Calculated properties

Within r2SCAN meta-GGA, HfSnO4 in P2/c is found to have a cell volume per atom of 13.8 Å³/atom.